First-principles data

bare AlN(0001) with a (2×2) Al adatom reconstruction, neutral P atom on N's site, lateral cell size 1.00 nm² by r²SCAN+rVV10 => mean length of the P atom's bonds to the host (in the second atomic layer) 2.32 Å, mean length of the P atom's bonds to the host (in the sixth atomic layer) 2.18 Å
clean (110) surface of GaAs strained in-plane by −3.0%, neutral P atom on As's site, lateral cell area of 1.27 nm² by r²SCAN+rVV10 => mean P–host bond length ⟨d⟩ at a site in the outermost atomic layer 2.32 Å, bond length averaged over all bonds from a second-atomic-layer P atom to the host lattice 2.34 Å, ⟨d(P–host)⟩ for P in atomic layer 3 2.36 Å, ⟨d(P–host)⟩, layer 4 2.34 Å, mean bond length ⟨d(P–host)⟩ for P at a site in the 6th atomic layer 2.34 Å